Calculated properties

At the r²SCAN with independent particles and G0W0's gap, at 800 nm level, Ba<sub>2</sub>Nb<sub>2</sub>O<sub>7</sub> (space group P-1) (gap: G0W0, wavelength: 800, thickness: 500) shows a refractive index n at 800 nm (below the direct band gap) of 1.83 and an optical birefringence at λ = 800 nm (provided ħω is below the direct bandgap) of 0.039. According to r²SCAN+rVV10 with independent particles and G0W0's gap, at 800 nm, Ti2SnO6 (space group P-31m) (gap: G0W0, wavelength: 800, thickness: 500) has a refractive index n at 800 nm (below the direct band gap) of 2.29 and an optical birefringence at λ = 800 nm (provided ħω is below the direct bandgap) of 0.145.